DFT results

perovskite SrTiO<sub>3</sub>/SrHfO<sub>3</sub> (001) superlattice, 1/3 superlattice, fully relaxed, space group Pc, pseudocubic axes with a ≤ b
functional: PBEsol on r2SCAN+rVV10 geometries
remark: not checked against measurements
average BEC of Hf along a: 5.74 e
site-averaged b-axis Born effective charge of hafnium: 5.74 e
average dynamical effective charge of hafnium in the c direction: 6.03 e
average BEC of O along a: -2.74 e
site-averaged b-axis Born effective charge of oxygen: -2.74 e
average dynamical effective charge of oxygen in the c direction: -2.81 e